Computed values

Calculations on the Ga_Sn-Zn_Sn complex in rutile tin dioxide (P42/mnm, No. 136) (charge -2, spin 1/2, about Cs symmetry, nucleus: Sn with 6 O at 2.05 to 2.09 Å, 3.63 Å from the atom with the most spin) with HSE (remark: the isotropic part lacks core polarization) yield a tin-119 hyperfine tensor eigenvalue with the smallest absolute value of 11.5 MHz, a ¹¹⁹Sn HFC tensor principal value (second largest in magnitude) of 12.6 MHz and a largest-magnitude principal value of the ¹¹⁹Sn hyperfine tensor of 13.1 MHz.